Within DFT-HSE06, the barium mercury sulfide BaHgS2 (R-3m, No. 166) is found to have a calculated energy band gap of 3.37 eV.
In experiments on WSe2 (P63/mmc), the band gap is 1.2 eV (n-type). Within DFT (LDA), 2H-tungsten(IV) selenide (P6_3/mmc, No. 194) (under 1.5 GPa) is found to have a calculated energy band gap of 0.73 eV.
CdGa2Te2Se2 (C2, No. 5) was studied in HSE12, where its calculated energy band gap equals 2.16 eV.
HgBeZn2S2Se2 (P2, No. 3) was studied in DD-RSH-CAM, where its calculated energy band gap equals 2.49 eV.
Within BEEF-vdW, the scandium indium nitride Sc2InN3 (C2/m, No. 12) is found to have a calculated energy band gap of 0.95 eV.
In the lab, ZnTe (F-43m) shows a band gap of 2.26 eV (298 K). Within GW (G0W0@PBE), ZnTe (P3m1) is found to have a calculated energy band gap of 2.35 eV.
Within vdW-DF-C09, In2BiSbO8 (Immm, No. 71) is found to have a calculated energy band gap of 0.00 eV.
thallium cobalt trichloride (P6_3/mmc, No. 194) (-2.4% (10-10) biaxial strain) was studied in DFT-HSE06 (remark: doubtful), where its calculated energy band gap equals 2.97 eV.
the sodium indium tin fluoride NaInSnF6 (P312, No. 149) (+1% (0001) biaxial strain) was studied in DFT-r2SCAN, where its calculated energy band gap equals 3.32 eV.
Within r2SCAN+SOC, the lead mercury sulfide PbHgS2 (P3m1, No. 156) is found to have a calculated energy band gap of 0.69 eV.
Within DFT-r2SCAN, the cobalt aluminum silicide Co4AlSi3 (Im-3m, No. 229) is found to have a calculated energy band gap of 0.00 eV.
TaNb2Ru3Ni3Cu3 (P-1, No. 2) was studied in N12, where its calculated energy band gap equals 0.00 eV.
BiAsSe (C2/m) was studied in r2SCAN+D3(BJ), where its calculated energy band gap equals 0.00 eV.
Within rMS-RPBEl, LaBi2O4Br (P4/mmm) (on the lattice of YBi2O4Br) is found to have a calculated energy band gap of 1.41 eV.
the sodium lithium vanadium oxide NaLi2V3O6 (Cm, No. 8) (keeping the NaLi2Nb3O6 lattice) was studied in DFT-PBEsol, where its calculated energy band gap equals 0.28 eV.
Within DFT-PBEsol, Ir4NiPd3Si4 (I-42m) is found to have a calculated energy band gap of 0.00 eV.